Computed values

| formula | space group | functional | E_coh (RPA) [eV per atom] | RPA energy of formation ΔEf [eV per atom] |
|---|---|---|---|---|
| SrCu3Ru4O12 | Im-3 | the RPA on formation and cohesion (on r2SCAN's orbitals) | 4.53 | -1.17 |